Calculated properties

Task: estimate the EV93 result for S substituting for Se (6-fold site) in BaMnZnSe3 in Cmcm (1 in 18) (remark: not the ground state).
Answer: total spin moment per cell 30 μ_B and largest single-site spin moment (m_max) 4.401 μ_B

Task: estimate the DFT-HSE06 result for Pu2BiSb in P4/mmm.
Answer: magnetic moment per atom 2.5 μB/atom

Task: estimate the DFT-r2SCAN result for a neutral Ti-on-Al antisite in Ti2MoAlC2 in P63mc (48-atom cell).
Answer: average DOS within approximately ±0.4 eV of the Fermi level 0.383 states/eV per atom

Q: What does HSE12+SOC give for the (010) MgBa3Ge2 surface in Ibam, no. 72 (slab thickness = 23.0 Å) (remark: doubtful: it includes the strain energy of another functional's geometry)?
A: The specific surface energy is 0.4 J m-2.

Q: What does DFT-HSE06 give for Pb4Sn4S7Se in Pm?
A: The theoretical maximum gap around the Fermi energy is 0.240 eV and the theoretical occupied-unoccupied gap is 0.240 eV.

Q: What does DFT-HSE06 give for a neutral Ru-on-Rh antisite defect (Ru_Rh) (next to 2 Pt, 6 Rh and 4 Ru) in PtRh4Ru5 in Pm, no. 6 (40-atom supercell, elemental reference states) (remark: doubtful: it includes the strain energy of another functional's geometry)?
A: The formation energy E_f is 0.0 eV.

Task: estimate the DFT (LDA) result for PtCo4PdCu2 in P4/mmm, no. 123.
Answer: cell volume per atom 12 Å³ per atom

Task: estimate the DFT-PBEsol result for a neutral Se-on-Ag antisite (site 1 of 2) in Ag2CuAlSe4 in I-4 (32-atom cell, from the pure elements).
Answer: formation energy E_f 0.8 eV

Task: estimate the DFT-r2SCAN result for the (10-10) Sn3Ru2Ti3 surface in P-62m, no. 189 (slab thickness = 12.6 Å).
Answer: theoretical band gap 0.0 eV

Q: What does r2SCAN+rVV10 give for MnPd3PtZn3 in Pmmm?
A: The cell volume per atom is 14 Å³ per atom.

Q: What does HSEsol give for AlBAs2 in P1, no. 1?
A: The theoretical maximum gap around the Fermi energy is 1.224 eV and the theoretical occupied-unoccupied gap is 1.224 eV.

Task: estimate the TM result for the (110) CoRuMnV surface in F-43m, no. 216 (slab thickness = 8.2 Å) (remark: doubtful).
Answer: average DOS within approximately ±0.2 eV of the Fermi level 0.914 states/eV per atom, spin polarization near the Fermi level 2.87 % and largest single-site spin moment (m_max) 3.690 μ_B